Calculated properties

According to BLYP, WAlC2 [P3m1, trigonal] has a density of states within about 0.4 eV of the Fermi level of 0.401 states/eV per atom.
At the N12 level, a neutral interstitial Cu atom (Cu_i) in Pt2S2SeTe [Cm, monoclinic] (36-atom cell) shows a density of states within about 0.4 eV of the Fermi level of 0.297 states/eV per atom.
According to PBEsol, AgZn2Ga [R3m, rhombohedral] has a density of states within about 0.4 eV of the Fermi level of 0.282 states/eV per atom.
According to PBEsol, a (10-11)-oriented surface of Ca5Pb3 [P63/mcm, hexagonal] (7.8 Å film) has a surface energy of 0.7 J/m2.
According to r2SCAN+D3(BJ), a nanosheet of HfSSe [C2/m, monoclinic] (5 layers) has a mean distance to the nearest neighbour of 2.581 Å, a height between the outermost atoms of 27.52 Å and a mean spacing of the layers of 6.079 Å.
According to HSE06, a (010)-oriented surface of Sc2ZrCoCu2Al3 [Amm2, orthorhombic] (17.0 Å film) has a density of states within about 0.2 eV of the Fermi level of 0.557 states/eV per atom.
According to HSE06, a substitutional As impurity at the Te site (As_Te) in KAuTe2 [P4/mbm, tetragonal] (1 in 16) has a lattice constant a of 8.284 Å, a lattice constant c of 3.990 Å, a mean distance from the doped site to its 2 nearest neighbours of 2.493 Å and a change in volume per atom of -0.873 %.
At the SCAN level, a neutral Li interstitial in FrKCl2 [R-3m] (28-atom cell) (remark: doubtful: the moment doesn't fit the electron count, so bands are partly filled on this k-mesh) shows a net spin moment of the cell of 0.750 μB and a largest spin moment on one atom of 0.028 μB.
At the HISS+SOC level, a (001)-oriented surface of Sr5O4 [I4/m, tetragonal] (10.4 Å film) shows a computed band gap of 0.7 eV.
According to PET-OMAD-S (machine-learned potential), a neutral Ga-on-Al antisite (Ga_Al) (site 2 of 4) in Ga3Al5As8 [Pmm2, orthorhombic] (64-atom cell, from the pure elements) has a formation energy of 0.3 eV.
According to HSE06, a neutral interstitial B atom (B_i) in CoGa5 [I4/mcm, tetragonal] (24-atom cell) has a density of states within about 0.4 eV of the Fermi level of 0.174 states/eV per atom.
At the rVV10 level, a (001)-oriented surface of RuRh4 [I4/m, tetragonal] (5.7 Å film) shows a density of states within about 0.2 eV of the Fermi level of 1.515 states/eV per atom.
According to AM05, a substitutional Zn impurity at the Ni site (Zn_Ni) (site 3 of 4) in Fe2Pt5Ni7 [P4/mmm, tetragonal] (14.3% Zn) has a density of states within about 0.4 eV of the Fermi level of 1.178 states/eV per atom, a spin polarisation near the Fermi level of -37.53 %, a net spin moment of the cell of 10.36 μB and a largest spin moment on one atom of 2.733 μB.
According to PBEsol, a (11-20)-oriented surface of Zr2CS MAX phase [P63/mmc, hexagonal] (6.8 Å film) has a work function of 3.4 eV.
At the N12-SX level, a (11-20)-oriented surface of InAl3As4 [P3m1, trigonal] (10.2 Å film) shows an electron affinity of 3.5 eV.
At the GW (G0W0@r2SCAN) level, a neutral Si-on-Zn antisite (4-fold site) in MgZn3Si2O8 [Imm2] (28-atom cell) (remark: doubtful) shows a computed widest gap near the Fermi level of 2.403 eV.